Simulation summary

Ba2CuLiP2 in P-6m2, hexagonal / HSE / a 4.355 Å / c-axis lattice parameter 8.896 Å / density 4.626 g/cm³ / avg. NN distance rNN 2.795 Å / shortest interatomic distance 2.514 Å
chalcopyrite copper indium sulfide, Cd_Cu, 10% Cd doping / r²SCAN / a 5.568 Å / c-axis lattice parameter 11.24 Å / mean dopant–neighbour distance over the 4 closest atoms 2.539 Å / volumetric strain based on volume per atom 2.705 %
ordered Mg0.5Hg0.5SiAs2 in I-4, tetragonal, Ga_Si (site 2 of 2), 1 out of 16 / r²SCAN / a 5.901 Å / c-axis lattice parameter 10.92 Å / mean dopant–neighbour distance over the 4 closest atoms 2.436 Å / volumetric strain based on volume per atom 0.394 %
Cd2MgSSe2 in Imm2, orthorhombic, As_Se, 1 out of 10 / HSE / a 4.160 Å / lattice constant b 12.78 Å / c-axis lattice parameter 6.055 Å / mean dopant–neighbour distance over the 4 closest atoms 2.639 Å / volumetric strain based on volume per atom 0.111 %
Zr3Cu4Si4 in C2/m / r²SCAN / a 7.481 Å / lattice constant b 13.06 Å / c-axis lattice parameter 3.929 Å
AgAsCs2 in Cmcm, orthorhombic / r²SCAN / a 11.18 Å / lattice constant b 8.195 Å / c-axis lattice parameter 6.460 Å
Ga2SbY in P4/mmm, tetragonal, As_Sb, 1 out of 8 / r²SCAN / a 4.481 Å / c-axis lattice parameter 4.323 Å / mean dopant–neighbour distance over the 12 closest atoms 3.071 Å / volumetric strain based on volume per atom -1.139 %
Cl8NW2 in P-1, triclinic, C_N, 1 out of 4 / r2SCAN+rVV10 / a 6.218 Å / lattice constant b 6.273 Å / c-axis lattice parameter 7.012 Å / mean dopant–neighbour distance over the 2 closest atoms 1.847 Å / volumetric strain based on volume per atom 0.302 %
MnPd3 in P63/mmc, hexagonal / r²SCAN / a 5.540 Å / c-axis lattice parameter 4.494 Å
LiPdScSn in F-43m, cubic, Ga_Sn, 1 out of 8 / r²SCAN / a 6.472 Å / mean dopant–neighbour distance over the 8 closest atoms 2.731 Å / volumetric strain based on volume per atom -1.006 %
Ta2W3 in P4/mmm, tetragonal, Ti_W (site 3 of 4), 1 out of 24 / r²SCAN / a 3.212 Å / c-axis lattice parameter 16.09 Å / mean dopant–neighbour distance over the 14 closest atoms 2.964 Å / volumetric strain based on volume per atom 0.078 %
Sb4Se7Sn in P-3m1, trigonal, Ge_Sn, 1 out of 4 / r2SCAN+rVV10 / a 4.052 Å / c-axis lattice parameter 22.73 Å / mean dopant–neighbour distance over the 6 closest atoms 2.885 Å / volumetric strain based on volume per atom -0.308 %
Al2CuSe4 in I-42m, tetragonal, S_Se, 1 out of 20 / r²SCAN / a 5.285 Å / c-axis lattice parameter 11.62 Å / mean dopant–neighbour distance over the 3 closest atoms 2.271 Å / volumetric strain based on volume per atom -0.715 %
Ag6Ba2La in P6/mmm, hexagonal / r²SCAN / a 8.403 Å / c-axis lattice parameter 4.090 Å / density 7.044 g/cm³ / avg. NN distance rNN 2.997 Å / shortest interatomic distance 2.761 Å
1T-TiTe2 in P-3m1, Bi substituting for Te, 1 in 18 / r2SCAN+D3(BJ) / a 3.776 Å / c-axis lattice parameter 6.536 Å / mean dopant–neighbour distance over the 3 closest atoms 2.885 Å / volumetric strain based on volume per atom -0.314 %
Ge4NiPt2 in R-3m, rhombohedral / r²SCAN / a 3.920 Å / c-axis lattice parameter 26.18 Å / density 10.57 g/cm³ / avg. NN distance rNN 2.484 Å / shortest interatomic distance 2.476 Å